HSE06 hybrid DFT gives La3AlC (space group Pm-3m, no. 221) (relaxed using the r2SCAN functional) a Sharvin conductance per unit area through the (001) plane of 0.184 ×10¹⁵ S/m², a Sharvin conductance per unit area through the (110) plane of 0.179 ×10¹⁵ S/m² and a Sharvin conductance per unit area through the (111) plane of 0.182 ×10¹⁵ S/m².
r2SCAN meta-GGA gives CdI2-type rhodium ditelluride (relaxed using the r2SCAN functional) (remark: without dispersion, so weakly bound layers or chains may lie too far apart) a Sharvin conductance per unit area through the (0001) plane of 0.440 ×10¹⁵ S/m², a Sharvin conductance per unit area through the (10-10) plane of 0.608 ×10¹⁵ S/m², a Sharvin conductance per unit area through the (11-20) plane of 0.606 ×10¹⁵ S/m² and a Sharvin conductance per unit area through the (10-11) plane of 0.564 ×10¹⁵ S/m².
r2SCAN meta-GGA predicts that NbIr (space group Pmma, no. 51) (r²SCAN geometry, b < c < a setting) has a Sharvin conductance per unit area through the (001) plane of 0.815 ×10¹⁵ S/m², a Sharvin conductance per unit area through the (100) plane of 0.695 ×10¹⁵ S/m², a Sharvin conductance per unit area through the (010) plane of 0.959 ×10¹⁵ S/m², a Sharvin conductance per unit area through the (110) plane of 0.968 ×10¹⁵ S/m², a Sharvin conductance per unit area through the (101) plane of 0.824 ×10¹⁵ S/m² and a Sharvin conductance per unit area through the (011) plane of 0.997 ×10¹⁵ S/m².
r2SCAN meta-GGA gives ScPt2Si (space group Cmcm, no. 63) (at the r2SCAN equilibrium geometry, lattice constants ordered a < c < b) a Sharvin conductance per unit area through the (001) plane of 0.267 ×10¹⁵ S/m², a Sharvin conductance per unit area through the (100) plane of 0.470 ×10¹⁵ S/m², a Sharvin conductance per unit area through the (010) plane of 0.235 ×10¹⁵ S/m², a Sharvin conductance per unit area through the (110) plane of 0.457 ×10¹⁵ S/m², a Sharvin conductance per unit area through the (101) plane of 0.422 ×10¹⁵ S/m² and a Sharvin conductance per unit area through the (011) plane of 0.272 ×10¹⁵ S/m².
r2SCAN meta-GGA predicts that orthorhombic platinum monosilicide (space group Pnma, no. 62) (remark: not checked against measurements; the lattice has imaginary phonons at 295 K in one or more functionals) has a Sharvin conductance per unit area through the (111) plane of 0.451 ×10¹⁵ S/m² and a ballistic conductance per area, mean over all planes of 0.443 ×10¹⁵ S/m².
r2SCAN meta-GGA predicts that pyrite-type platinum diantimonide (space group Pa-3, no. 205) (relaxed using the r2SCAN functional) (remark: its Fermi surface is small, so slight doping could change this greatly; it has a gap, or nearly one, in some functional, so may be no metal) has a Sharvin conductance per unit area through the (001) plane of 0.0120 ×10¹⁵ S/m², a Sharvin conductance per unit area through the (110) plane of 0.0119 ×10¹⁵ S/m² and a Sharvin conductance per unit area through the (111) plane of 0.0119 ×10¹⁵ S/m².
HSE06 hybrid DFT gives Ti2Sn3 (space group Cmce, no. 64) (at the r2SCAN equilibrium geometry, lattice constants ordered a < c < b) a Sharvin conductance per unit area through the (001) plane of 0.253 ×10¹⁵ S/m², a Sharvin conductance per unit area through the (100) plane of 0.206 ×10¹⁵ S/m², a Sharvin conductance per unit area through the (010) plane of 0.156 ×10¹⁵ S/m², a Sharvin conductance per unit area through the (110) plane of 0.202 ×10¹⁵ S/m², a Sharvin conductance per unit area through the (101) plane of 0.230 ×10¹⁵ S/m² and a Sharvin conductance per unit area through the (011) plane of 0.250 ×10¹⁵ S/m².
LAK predicts that SrIrIn4 (space group Pmma, no. 51) (r²SCAN geometry, b < c < a setting) has a Sharvin conductance per unit area through the (001) plane of 0.198 ×10¹⁵ S/m², a Sharvin conductance per unit area through the (100) plane of 0.205 ×10¹⁵ S/m², a Sharvin conductance per unit area through the (010) plane of 0.297 ×10¹⁵ S/m², a Sharvin conductance per unit area through the (110) plane of 0.291 ×10¹⁵ S/m², a Sharvin conductance per unit area through the (101) plane of 0.211 ×10¹⁵ S/m² and a Sharvin conductance per unit area through the (011) plane of 0.287 ×10¹⁵ S/m².
LAK gives TaPtTe5 (space group Cmcm, no. 63) (r2SCAN-relaxed structure, a < b < c) (remark: without dispersion, so weakly bound layers or chains may lie too far apart) a Sharvin conductance per unit area through the (001) plane of 0.199 ×10¹⁵ S/m², a Sharvin conductance per unit area through the (100) plane of 0.254 ×10¹⁵ S/m², a Sharvin conductance per unit area through the (010) plane of 0.0335 ×10¹⁵ S/m², a Sharvin conductance per unit area through the (110) plane of 0.247 ×10¹⁵ S/m², a Sharvin conductance per unit area through the (101) plane of 0.252 ×10¹⁵ S/m² and a Sharvin conductance per unit area through the (011) plane of 0.136 ×10¹⁵ S/m².
DFT (PBEsol) gives CaPtSi (space group Pnma, no. 62) (geometry optimized at the r²SCAN level, axis convention b < a < c) a Sharvin conductance per unit area through the (001) plane of 0.426 ×10¹⁵ S/m², a Sharvin conductance per unit area through the (100) plane of 0.381 ×10¹⁵ S/m², a Sharvin conductance per unit area through the (010) plane of 0.547 ×10¹⁵ S/m², a Sharvin conductance per unit area through the (110) plane of 0.508 ×10¹⁵ S/m², a Sharvin conductance per unit area through the (101) plane of 0.432 ×10¹⁵ S/m² and a Sharvin conductance per unit area through the (011) plane of 0.535 ×10¹⁵ S/m².
HSE06 hybrid DFT predicts that Cu3P (space group P63cm) (r2SCAN structure) has a Sharvin conductance per unit area through the (0001) plane of 0.0834 ×10¹⁵ S/m², a Sharvin conductance per unit area through the (10-10) plane of 0.0895 ×10¹⁵ S/m², a Sharvin conductance per unit area through the (11-20) plane of 0.0903 ×10¹⁵ S/m² and a Sharvin conductance per unit area through the (10-11) plane of 0.0880 ×10¹⁵ S/m².
r2SCAN meta-GGA predicts that ullmannite-type PdSbS (relaxed using the r2SCAN functional) has a Sharvin conductance per unit area through the (001) plane of 0.222 ×10¹⁵ S/m², a Sharvin conductance per unit area through the (110) plane of 0.215 ×10¹⁵ S/m² and a Sharvin conductance per unit area through the (111) plane of 0.215 ×10¹⁵ S/m².
DFT (PBEsol) predicts that Rh2Si (space group Pnma) (remark: not checked against measurements) has a Sharvin conductance per unit area through the (111) plane of 0.552 ×10¹⁵ S/m² and a ballistic conductance per area, mean over all planes of 0.571 ×10¹⁵ S/m².
HSE06 hybrid DFT gives YPd2Si2 (space group I4/mmm) (r2SCAN structure) a Sharvin conductance per unit area through the (001) plane of 0.817 ×10¹⁵ S/m², a Sharvin conductance per unit area through the (100) plane of 0.554 ×10¹⁵ S/m², a Sharvin conductance per unit area through the (110) plane of 0.536 ×10¹⁵ S/m², a Sharvin conductance per unit area through the (101) plane of 0.617 ×10¹⁵ S/m² and a Sharvin conductance per unit area through the (111) plane of 0.562 ×10¹⁵ S/m².
LAK gives AuAl (space group P21/m) (remark: not checked against measurements) a Sharvin conductance per unit area through the (001) plane of 0.637 ×10¹⁵ S/m², a Sharvin conductance per unit area through the (100) plane of 0.411 ×10¹⁵ S/m², a Sharvin conductance per unit area through the (010) plane of 0.480 ×10¹⁵ S/m², a Sharvin conductance per unit area through the (110) plane of 0.494 ×10¹⁵ S/m², a Sharvin conductance per unit area through the (101) plane of 0.559 ×10¹⁵ S/m² and a Sharvin conductance per unit area through the (011) plane of 0.548 ×10¹⁵ S/m².
LAK gives LuPdIn (space group P-62m) (r2SCAN structure) a Sharvin conductance per unit area through the (0001) plane of 0.627 ×10¹⁵ S/m², a Sharvin conductance per unit area through the (10-10) plane of 0.338 ×10¹⁵ S/m², a Sharvin conductance per unit area through the (11-20) plane of 0.347 ×10¹⁵ S/m² and a Sharvin conductance per unit area through the (10-11) plane of 0.609 ×10¹⁵ S/m².